bare Ru(0001) versus amorphous TiO2 with 4.1 OH per nm², initial uptake of bis(ethylcyclopentadienyl)ruthenium after the inhibitor acetic acid (100 Pa; a layer with a one-molecule gap in each cell wherever it stays), precursor at 10 Pa by transition-state theory on r²SCAN+rVV10 (no better than guessing on published processes) (remark: this method missed its lab check on sticking probabilities; first steps on ideal surfaces, not a film's selectivity; one patch of a glass that a learned potential made; this approach missed its lab check on selectivity; uptake on Ru(0001) is rough; uptake on TiO2 is rough) → log10 of the ratio of the uptake rate on Ru(0001) to that on TiO2 at 150 °C 10.9, log10 of the ratio of the uptake rate on Ru(0001) to that on TiO2 at 250 °C 9.2, log10 of the ratio of the uptake rate on Ru(0001) to that on TiO2 at 350 °C 7.5